{"compound": "Hf3ZrCo2(110) surface", "space_group": "Pmc21", "system": "11.4 Å film", "method": "r2SCAN meta-GGA", "surface energy [J/m2]": 2.19}
{"compound": "YInSe2(11-20) surface", "space_group": "R3m", "system": "8.1 Å film", "method": "DFT (PBEsol)", "surface energy [J/m2]": 0.58}
{"compound": "MgTiIrPt(100) surface", "space_group": "I-4m2", "system": "6.2 Å film", "method": "SevenNet-l3i5 (machine-learned potential)", "surface energy [J/m2]": 1.40}
{"compound": "MgBiO3(11-20) surface", "space_group": "R-3", "system": "5.6 Å film", "method": "MS0", "remark": "doubtful: it includes the strain energy of another functional's geometry", "surface energy [J/m2]": 0.53}
{"compound": "RbSbTe2(11-20) surface", "space_group": "R3m", "system": "8.9 Å film", "method": "WC", "remark": "doubtful: it includes the strain energy of another functional's geometry", "surface energy [J/m2]": 0.31}
{"compound": "Au3Ge2", "space_group": "P-1", "system": "(100) surface, 14.7 Å film", "method": "r2SCAN meta-GGA", "surface energy [J/m2]": 0.56}
{"compound": "Y8C4Bi(110) surface", "space_group": "C2/m", "system": "10.4 Å film", "method": "r2SCAN meta-GGA", "surface energy [J/m2]": 1.20}
{"compound": "Mo2C (dimolybdenum carbide)", "space_group": "Pnnm", "system": "(010) facet, 10.4 Å film", "method": "optB88-vdW", "remark": "doubtful: it includes the strain energy of another functional's geometry", "surface energy [J/m2]": 3.18}
{"compound": "Nb8V2Mo(110) surface", "space_group": "C2/m", "system": "8.7 Å film", "method": "HSE06 hybrid DFT", "remark": "doubtful: it includes the strain energy of another functional's geometry", "surface energy [J/m2]": 2.59}
{"compound": "B2NP(100) surface", "space_group": "Pmn21", "system": "12.9 Å film", "method": "HSE06 hybrid DFT", "surface energy [J/m2]": -0.09}
{"compound": "Ag8Sb(100) surface", "space_group": "I4/mmm", "system": "4.3 Å film", "method": "HSE06 hybrid DFT", "remark": "doubtful: it includes the strain energy of another functional's geometry", "surface energy [J/m2]": 0.87}
{"compound": "Ti5Co(10-10) surface", "space_group": "P63/mmc", "system": "9.4 Å film", "method": "r2SCAN meta-GGA", "surface energy [J/m2]": 1.83}
{"compound": "CuFeSb(11-20) surface", "space_group": "R3m", "system": "6.1 Å film", "method": "r2SCAN meta-GGA", "remark": "doubtful: the cells may differ in a second way, such as a distortion that only some of them made, so their differences needn't come from the stated change", "surface energy [J/m2]": 0.85}
{"compound": "Ni5Al3", "space_group": "Pbam", "system": "(100) surface, 7.4 Å film", "method": "MEAM (force field)", "surface energy [J/m2]": 1.92}
{"compound": "Sc4ZrRh", "space_group": "C2/m", "system": "(110) surface, 12.6 Å film", "method": "PET-OMat-S (machine-learned potential)", "surface energy [J/m2]": 1.35}
{"compound": "MoRh3Zn2", "space_group": "P4/mmm", "system": "(110) surface, 8.0 Å film", "method": "r2SCAN meta-GGA", "surface energy [J/m2]": 2.18}